Calculated properties

Q: What does r²SCAN+rVV10 give for a surface Al atom (bonded to 3 N, and to N of the adsorbate; 0.1 Å above the adsorbate-free surface's top heavy atom) beside intact adsorbed SiMe3(NHSiMe3) on bare AlN (10-10) substrate (coverage 0.59 per nm²) (remark: at best metastable, as a reacted form is lower)?
A: The shortest Al-N bond distance is 1.80 Å, the longest Al-N bond distance is 1.90 Å and the substrate–adsorbate bond distance d(Al–N) is 2.09 Å.